DFT results

[r²SCAN+rVV10//rev-vdW-DF2] decomposition of surface-bound SiHCl₃ to surface-bound SiHCl₂ and Cl on Si-terminated IrSi(011) (b < a < c) bearing an F precoverage of 5.1 per nm², supercell area of 1.57 nm² (remark: the same calculation in rev-vdW-DF2 missed its lab check on clean surfaces' barriers; the saddle has no imaginary mode on a rigid slab; the clean surface's value is doubtful; the saddle is mainly another motion than the bond's breaking; it binds differently on the clean surface): energy of the transition state less that on the clean surface, both relative to the gas = 0.88 eV
[r²SCAN+rVV10//rev-vdW-DF2] reaction RuH₂(PF₃)₄* → RuH₂(PF₃)₃* + PF₃* on Al-terminated RuAl(100) whose surface already holds 4.3 C₂H₅ per nm², supercell area of 1.61 nm² (remark: the same calculation in rev-vdW-DF2 missed its lab check on clean surfaces' barriers; the barrier may be too high, as the path starts above the reactants' lowest state; the clean surface's value is doubtful): energy of the transition state less that on the clean surface, both relative to the gas = 1.21 eV
[optB88-vdW//rev-vdW-DF2] the reaction Rh(hfac)(CO)2* → Rh(hfac)(CO)* + CO* on Rh(211) precovered with 5.6 NH per nm², 1.78 nm² cell, hfac: hexafluoroacetylacetonate (remark: the same calculation in rev-vdW-DF2 missed its lab check on clean surfaces' barriers; it binds differently on the clean surface): energy of the transition state less that on the clean surface, both relative to the gas = 1.11 eV
[r²SCAN+rVV10//rev-vdW-DF2] the reaction CHC* → CH* + C* on Ir(111) precovered with 5.8 N per nm², 1.03 nm² cell (remark: the same calculation in rev-vdW-DF2 missed its lab check on clean surfaces' barriers; the clean surface's value is doubtful): energy of the transition state less that on the clean surface, both relative to the gas = 1.78 eV
[r²SCAN+rVV10//rev-vdW-DF2] Si₃H₈* → SiH₃SiHSiH₃* + H* on Co/Si-terminated CoSi(100) with 3.4 preadsorbed CO per nm², supercell area of 1.17 nm² (remark: the same calculation in rev-vdW-DF2 missed its lab check on clean surfaces' barriers; the barrier may be too low, as DFT didn't follow the whole path; the slab's lower magnetic state isn't used; the clean surface's value is doubtful): energy of the transition state less that on the clean surface, both relative to the gas = 1.06 eV
[optB88-vdW//rev-vdW-DF2] dissociation of adsorbed CH₃OH into adsorbed CH₃O and H on the Ru(0001) surface precovered with 1.9 MeCp ligands per nm², supercell area of 1.59 nm² (remark: the same calculation in rev-vdW-DF2 missed its lab check on clean surfaces' barriers; the clean surface's cell may differ in width): energy of the transition state less that on the clean surface, both relative to the gas = -0.02 eV
[r²SCAN+rVV10//rev-vdW-DF2] reaction chd* → cyclo[CH2CHCHCHCHCH]* + H* on Mo(110) precovered with 1.1 PhMe per nm², 1.75 nm² cell, chd: 1,3-cyclohexadiene (remark: the same calculation in rev-vdW-DF2 missed its lab check on clean surfaces' barriers; the clean surface's cell may differ in width): energy of the transition state less that on the clean surface, both relative to the gas = 0.25 eV
[r²SCAN+rVV10//rev-vdW-DF2] Si₃H₈* → SiH₃SiH₂SiH₂* + H* on the Si-terminated CoSi₂(111) surface with 3.6 CO/nm² preadsorbed, supercell area of 1.12 nm² (remark: the same calculation in rev-vdW-DF2 missed its lab check on clean surfaces' barriers; the clean surface's value is doubtful; it binds differently on the clean surface): energy of the transition state less that on the clean surface, both relative to the gas = 0.31 eV
[r²SCAN+rVV10//rev-vdW-DF2] reaction Ni(CH2CHCH2)2* → Ni(CH2CHCH2)* + CH2CHCH2* on Ni-terminated δ-Ni2Si(100) (axes b < a < c) precovered with 4.8 I per nm², supercell area of 1.05 nm² (remark: the same calculation in rev-vdW-DF2 missed its lab check on clean surfaces' barriers; the layer rearranges into a higher form than its reference, and a lower one may exist; it binds differently on the clean surface): energy of the transition state less that on the clean surface, both relative to the gas = 2.07 eV
[RPBE//rev-vdW-DF2] the reaction Ni(iPr-amd)2* → Ni(CH3CH(CH3)NC(CH3)NC(CH3)CH3)(iPr-amd)* + H* on Al/Ni-terminated NiAl(110) precovered with 7.3 CH3 per nm², 1.64 nm² cell, iPr-amd: N,N'-diisopropylacetamidinate (remark: it binds differently on the clean surface): energy of the transition state less that on the clean surface, both relative to the gas = 0.42 eV
[r²SCAN+rVV10//rev-vdW-DF2] the reaction WOF4* → WF4* + O* on Si-terminated tetragonal WSi2(112) precovered with 3.2 N(CH3)2 per nm², 1.24 nm² cell (remark: the same calculation in rev-vdW-DF2 missed its lab check on clean surfaces' barriers; the barrier may be too high, as the path starts above the reactants' lowest state; the surface itself rearranges; a lower path, on which other bonds change too, may exist; only an estimate, as no saddle converged; the clean surface's value is doubtful; further bonds break past the saddle): energy of the transition state less that on the clean surface, both relative to the gas = -0.84 eV
[r²SCAN+rVV10//rev-vdW-DF2] *Ti(CH₃)Cl₃ decomposition to *TiCl₃ + *CH₃ over the Al-terminated (110) facet of Al₃Ti already covered by 17.9 Ti adatoms per nm², supercell area of 1.4 nm² (remark: the same calculation in rev-vdW-DF2 missed its lab check on clean surfaces' barriers; the saddle has no imaginary mode on a rigid slab; the surface itself rearranges; may include the slab's own magnetism; the clean surface was searched harder than the layer): energy of the transition state less that on the clean surface, both relative to the gas = -4.74 eV
[r²SCAN+rVV10//rev-vdW-DF2] SiH₃N(CH₃)₂* → SiH₂N(CH₃)₂* + H* on NiSi(111) (Ni/Si-terminated) with 1.9 nm⁻² of preadsorbed acetylacetonate, 1.54 nm² cell, acac: acetylacetonate (remark: the same calculation in rev-vdW-DF2 missed its lab check on clean surfaces' barriers; the saddle has no imaginary mode on a rigid slab; it binds differently on the clean surface; the clean surface's cell may differ in width; the clean surface's value is doubtful): energy of the transition state less that on the clean surface, both relative to the gas = 1.04 eV
[r²SCAN+rVV10//rev-vdW-DF2] reaction PtCl2(CO)2* → PtCl2(CO)* + CO* on Si-terminated PtSi(011) (axes b < a < c) precovered with 2.5 H per nm², supercell area of 1.58 nm² (remark: the same calculation in rev-vdW-DF2 missed its lab check on clean surfaces' barriers; a lower path, on which other bonds change too, may exist; the clean surface's value is doubtful): energy of the transition state less that on the clean surface, both relative to the gas = 0.11 eV
[RPBE//rev-vdW-DF2] the reaction Al(dmap)(CH3)2* → Al(dmap)(CH3)* + CH3* on Al-terminated θ-CuAl2(001) precovered with 3.3 dmap per nm², 1.83 nm² cell, dmap: 1-dimethylamino-2-propoxide (remark: the surface itself rearranges; the layer rearranges into a higher form than its reference, and a lower one may exist; it binds differently on the clean surface; the clean surface's cell may differ in width): energy of the transition state less that on the clean surface, both relative to the gas = 3.70 eV
[optB88-vdW//rev-vdW-DF2] SiH₃Cl* dissociation to SiH₂Cl* + H* on the (112) face of Si-terminated tetragonal MoSi₂ carrying 2.4 (CH₃)₃CN per nm², supercell area of 1.65 nm² (remark: the same calculation in rev-vdW-DF2 missed its lab check on clean surfaces' barriers; the clean surface's cell may differ in width; it binds differently on the clean surface): energy of the transition state less that on the clean surface, both relative to the gas = 0.18 eV
[rev-vdW-DF2] Ta(CH₃)₃Cl₂* → Ta(CH₂)(CH₃)₂Cl₂* + H* on the Al-terminated Al₃Ta(110) surface with 3.6 CH₃CH(CH₂)CH₃/nm² preadsorbed, supercell area of 1.4 nm² (remark: this method missed its lab check on clean surfaces' barriers; the layer rearranges into a higher form than its reference, and a lower one may exist; it binds differently on the clean surface): energy of the transition state less that on the clean surface, both relative to the gas = 1.12 eV
[RPBE//rev-vdW-DF2] the reaction Si2H6* → SiH3SiH2* + H* on Si-terminated MnP-type RhSi(011) (axes b < a < c) precovered with 4.4 CH2CHCH2 per nm², 1.58 nm² cell (remark: the barrier may be too high, as the path starts above the reactants' lowest state; the layer rearranges into a higher form than its reference, and a lower one may exist; the clean surface was searched harder than the layer; the saddle is mainly another motion than the bond's breaking; it binds differently on the clean surface): energy of the transition state less that on the clean surface, both relative to the gas = 2.25 eV
[r²SCAN+rVV10//rev-vdW-DF2] splitting of adsorbed SiI₂ into adsorbed SiI and one iodine adatom on Si-terminated TaSi₂(10-12) with silicon predeposited at an areal density of 15.7 atoms/nm², supercell area of 1.53 nm² (remark: the same calculation in rev-vdW-DF2 missed its lab check on clean surfaces' barriers; the barrier may be too high, as the path starts above the reactants' lowest state; counts from the reactant's rearranged layer; the top may be too high, as its layer is in a higher form than the reactant's; the layer is metastable; the clean surface's value is doubtful): energy of the transition state less that on the clean surface, both relative to the gas = 0.18 eV
[RPBE//rev-vdW-DF2] splitting of surface-bound SiH₂I₂ into adsorbed SiH₂I and one iodine adatom on the silicon-terminated (10-12) face of NbSi₂ precovered with 6.5 bromine atoms per square nanometer, supercell area of 1.53 nm² (remark: the surface itself rearranges; the layer rearranges into a higher form than its reference, and a lower one may exist; the barrier may be too low, as DFT didn't follow the whole path; it binds differently on the clean surface): energy of the transition state less that on the clean surface, both relative to the gas = 3.13 eV
[optB88-vdW//rev-vdW-DF2] SiH₃* → SiH₂* + H* on Ru/Si-terminated CsCl-type RuSi(110) with 14.4 Si/nm² preadsorbed, supercell area of 0.97 nm² (remark: the same calculation in rev-vdW-DF2 missed its lab check on clean surfaces' barriers; the barrier may be too high, as the path starts above the reactants' lowest state): energy of the transition state less that on the clean surface, both relative to the gas = 1.01 eV